{"formula": "tetragonal SrTiO3", "case": "Tc on the Ti site, total spin moment of 0 μB in the +3 charge state and 1 μB in the +2 charge state", "xc": "HISS", "remark": "depends on the cell's size; may include a distortion of the host itself", "mass-weighted displacement ΔQ between the charge states (+3/+2) [amu^½ Å]": 1.99, "largest displacement of an atom between the charge states (+3/+2) [Å]": 0.12}